First-principles data

ScInAlBP4 (Cm) / PBEsol (remark: doubtful: the cell and its end members may not have kept one structure) / energy of mixing from In2AlBP4 and Sc2AlBP4 in the Cm structure: -17.70 meV/atom
rhombohedral antimony (R$\bar{3}$m), arsenic on a lattice site, x_As = 3.12% / LDA / lattice constant a: 4.285 Å / lattice constant c: 11.03 Å / mean distance from the doped site to its 6 nearest neighbours: 3.026 Å / change in volume per atom: -0.566 %
silver subfluoride (Ag2F) (P-3m1), (10-10) surface, 5.1 Å film / r2SCAN+D3(BJ) / density of states within about 0.2 eV of the Fermi level: 0.193 states/eV per atom
HfNbN2 (C2/m), (010) surface, 4.6 Å film / PET-MAD-S 1.6 (machine-learned potential) / surface energy: 2.81 J/m2
In3GaSe3S (P3m1), Si substituting for Ga, 1 in 4 / r2SCAN+D3(BJ) (remark: doubtful: the moment doesn't fit the electron count, so bands are partly filled on this k-mesh) / net spin moment of the cell: 0.556 μB / largest spin moment on one atom: 0.062 μB
LaSiGeTaO8 (I-4m2) / SevenNet-l3i5 (machine-learned potential) / volume: 12.6 Å³/atom
BiSSbTe$_2$ (R3m), 2D form, 2 monolayers / HSE06@PBE (remark: doubtful) / electron affinity: 3.82 eV
PdPtSi$_2$ (Pmc2$_1$), (010) surface, d$_{slab}$ = 18.0 Å / PBEsol / density of states within about 0.2 eV of the Fermi level: 0.423 states/eV per atom